* Ga5Ru6Ti (Cmmm): r2SCAN meta-GGA interband ε2 (0.5 eV) 66, interband ε2 (0.75 eV) 32, interband ε2 (1 eV) 17, interband ε2 (1.25 eV) 11, interband ε2 (1.5 eV) 8.4, interband ε2 (2 eV) 10
* MgCeSbN (P4/nmm): r²SCAN shifted to the HSE06 gap computed onset above band gap 0.04 eV, onset of direct absorption at 10 per μm 1.10 eV, direct absorption at 589 nm 41 per μm, efficiency of an ideal solar cell 0.5 μm thick by direct absorption 24.3 %
* YAsTe (Pnma): r²SCAN+rVV10 energy of formation -1.4 eV per atom
* Zn2Ru2SrC (P4/mmm): r2SCAN meta-GGA mean Bader charge (Sr) 1.37 e, mean Bader charge (Ru) -0.07 e, mean Bader charge (Zn) -0.10 e, mean Bader charge (C) -1.03 e